At the r2SCAN, at 300 K with vibrations level, AgTa4S8 [#194] shows a mean atomic volume at T = 300 K (r²SCAN, lattice vibrations included) of 20.29 Å³/atom.
At the r2SCAN+rVV10 level, V2F9 [#14] shows a volume per atom of 13 Å³/atom.
At the r2SCAN+rVV10 level, chalcopyrite MgSnAs2 shows a mass density of 4.44 g cm⁻³, an energy above the convex hull of competing phases of -24 meV/atom and an E_coh per atom of 3.25 eV per atom.
At the r2SCAN+rVV10 level, InMoAs22Te12Se24 [Pm] shows a largest atomic magnetic moment of 1.98 μB, a μ_0M_s of 0.00 T and an energy advantage of parallel spin alignment over the best alternative arrangement of -5 meV per magnetic atom.